DFT results

As2SO6 (P21212), Se on As's site
functional: r2SCAN+rVV10 with HSE06 band edges
unpaired electron count at charge +1: 0.00
unpaired electron count at charge 0: 1
unpaired electron count at charge -1: 0.00
unpaired electron count at charge -3: 0.00